| compound | symmetry | method | total magnetic moment per atom [μB/atom] |
|---|---|---|---|
| SrPbCu₂O₄ | I4mm, no. 107 | r²SCAN | 0.00 |